DFT results

Compound & Method & Remark & log10 of the upper-bound first-order rate constant (s⁻¹) at 300 °C under 100 Pa of N$_{2}$ \\
\hline
gas-phase reaction AlH(CH3)Br → AlHBr + CH3 & a collision-limit estimate on ωB97M(2)//PBE0-D3(BJ) with Lindemann falloff & not checked against measurements & -14.7 \\